First-principles data

Within r2SCAN meta-GGA, the (101) surface of Zr5AlPb2 (I4/mcm) (ending in Zr over Pb) is found to have a surface energy of 1.57 J/m2.

Within r2SCAN+U, a SrV(PO4)2(001) slab (C2/m) (terminated by a half-occupied layer of Sr over O, from the bulk band edges) is found to have an IP of 4.26 eV.

Within r2SCAN+rVV10 with HSE06 band edges, Co incorporated on the Al sublattice (Co_Al) in Sr3AlAs3 (Cmce) (under the most favorable growth conditions for the defect) is found to have an E_form (EF at midgap) of 0.58 eV.

Within r2SCAN meta-GGA, a random substitutional alloy of Sr0.25La0.75Rh2Ge2 (I4/mmm) is found to have an E_f of -0.94 eV per atom.